First-principles data

[r2SCAN meta-GGA] Ca5Zn3 [I4/mcm]: ΔEf = -0.19 eV atom⁻¹
[r2SCAN meta-GGA] Cu1 Sn3 Zr5 [P63/mcm]: ΔEf = -0.59 eV atom⁻¹